r2SCAN meta-GGA predicts that a Zn atom (bonded to 5 O; 3.44 Å from the defect) at an O vacancy holding one H (charge -1; as H on metal; the missing O was bonded to 1 In, 1 Ga and 2 Zn; nearest metals Zn at 1.6 Å, In at 1.6 Å, Zn at 2.1 Å, Zn at 2.4 Å and Ga at 2.9 Å) in amorphous phase of In-Ga-Zn-O with 1:1:4 cation stoichiometry (remark: not checked against measurements; a learned potential made the glass; it may ionize in a larger cell; metals trap two of the electrons, and in HSE06 such forms are almost never as stable as charge +1; without the cell's charged background, about 0.2 eV higher per unit of positive charge; with the core hole its sign may differ) has a Zn 1s binding energy shift in the initial-state approximation, relative to the Zn mean in the pristine film of -0.01 eV and an initial-state ΔBE(Zn 1s) vs. the same atom without the defect of 0.08 eV.
r2SCAN meta-GGA gives a Zn atom (bonded to 5 O; 2.15 Å from the defect) at an O vacancy holding two H (charge +2; as one H on metal and a hydroxyl; the missing O was bonded to 1 In and 3 Zn; nearest metals Zn at 1.7 Å, Zn at 2.2 Å, Zn at 2.2 Å, In at 2.5 Å and Zn at 3.0 Å) in amorphous phase of In-Ga-Zn-O with 2:1:3 cation stoichiometry (remark: not checked against measurements; a learned potential made the glass; without the cell's charged background, about 0.2 eV higher per unit of positive charge; with the core hole its sign may differ) a Zn 1s binding energy shift in the initial-state approximation, relative to the Zn mean in the pristine film of 0.11 eV and an initial-state ΔBE(Zn 1s) vs. the same atom without the defect of -0.10 eV.
r2SCAN meta-GGA gives a Zn atom (bonded to 4 O; 2.24 Å from the defect) at an O vacancy holding one H (charge -1; as H on metal; the missing O was bonded to 1 In and 3 Zn; nearest metals Zn at 1.6 Å, Zn at 1.8 Å, In at 2.0 Å, Zn at 2.2 Å and Zn at 3.1 Å) in amorphous phase of In-Ga-Zn-O with 5:1:6 cation stoichiometry (remark: not checked against measurements; a learned potential made the glass; it may ionize in a larger cell; metals trap two of the electrons, and in HSE06 such forms are almost never as stable as charge +1; without the cell's charged background, about 0.2 eV higher per unit of positive charge; with the core hole its sign may differ) a Zn 1s binding energy shift in the initial-state approximation, relative to the Zn mean in the pristine film of 0.39 eV and an initial-state ΔBE(Zn 1s) vs. the same atom without the defect of 0.39 eV.
r2SCAN meta-GGA predicts that a Zn atom (bonded to 5 O; 3.13 Å from the defect) at interstitial H (charge -1; as H on metal; nearest metals Zn at 1.7 Å, Zn at 1.8 Å, Zn at 2.5 Å, Zn at 2.6 Å and Zn at 3.0 Å) in a-InZnO (In:Zn = 1:3) (remark: not checked against measurements; a learned potential made the glass; usually not the lowest form at this charge; includes a lasting rearrangement of the glass; without the cell's charged background, about 0.2 eV higher per unit of positive charge; with the core hole its sign may differ) has a Zn 1s binding energy shift in the initial-state approximation, relative to the Zn mean in the pristine film of -0.30 eV and an initial-state ΔBE(Zn 1s) vs. the same atom without the defect of 0.07 eV.
r2SCAN meta-GGA predicts that a Zn atom (bonded to 4 O; 3.14 Å from the defect) at interstitial H (charge -1; as H on metal; nearest metals Zn at 1.6 Å, Ga at 2.0 Å, Zn at 3.0 Å, Zn at 3.1 Å and In at 3.2 Å) in underdense amorphous InGaZnO4 of density 5.53 g/cm³ (remark: not checked against measurements; a learned potential made the glass; usually not the lowest form at this charge; without the cell's charged background, about 0.2 eV higher per unit of positive charge; with the core hole its sign may differ) has a Zn 1s binding energy shift in the initial-state approximation, relative to the Zn mean in the pristine film of -0.39 eV and an initial-state ΔBE(Zn 1s) vs. the same atom without the defect of -0.34 eV.
r2SCAN meta-GGA predicts that a Zn atom (bonded to 4 O; 3.62 Å from the defect) at an O vacancy holding one H (charge +1; as H on metal; the missing O was bonded to 2 In and 2 Zn; nearest metals Zn at 1.8 Å, In at 2.1 Å, In at 2.3 Å, Zn at 2.5 Å and In at 3.1 Å) in amorphous phase of In-Ga-Zn-O with 1:1:2 cation stoichiometry (remark: not checked against measurements; a learned potential made the glass; without the cell's charged background, about 0.2 eV higher per unit of positive charge; with the core hole its sign may differ) has a Zn 1s binding energy shift in the initial-state approximation, relative to the Zn mean in the pristine film of 0.32 eV and an initial-state ΔBE(Zn 1s) vs. the same atom without the defect of 0.03 eV.
r2SCAN meta-GGA predicts that a Zn atom (bonded to 4 O; 3.83 Å from the defect) at interstitial H (charge +1; as a hydroxyl; nearest metals In at 2.7 Å, In at 2.8 Å, In at 2.9 Å, In at 3.0 Å and In at 3.1 Å) in amorphous In-Ga-Zn oxide (In:Ga:Zn = 4:1:1) (remark: not checked against measurements; a learned potential made the glass; includes a lasting rearrangement of the glass; without the cell's charged background, about 0.2 eV higher per unit of positive charge; with the core hole its sign may differ) has a Zn 1s binding energy shift in the initial-state approximation, relative to the Zn mean in the pristine film of -0.31 eV and an initial-state ΔBE(Zn 1s) vs. the same atom without the defect of -0.03 eV.
r2SCAN meta-GGA predicts that a Zn atom (bonded to 4 O; 2.47 Å from the defect) at an O vacancy holding one H (charge +1; as H on metal; the missing O was bonded to 2 In, 1 Ga and 1 Zn; nearest metals Ga at 1.9 Å, Zn at 2.5 Å, In at 2.7 Å, In at 3.1 Å and In at 3.6 Å) in amorphous phase of In-Ga-Zn-O with 3:2:1 cation stoichiometry (remark: not checked against measurements; a learned potential made the glass; without the cell's charged background, about 0.2 eV higher per unit of positive charge; with the core hole its sign may differ) has a Zn 1s binding energy shift in the initial-state approximation, relative to the Zn mean in the pristine film of 0.81 eV and an initial-state ΔBE(Zn 1s) vs. the same atom without the defect of 0.56 eV.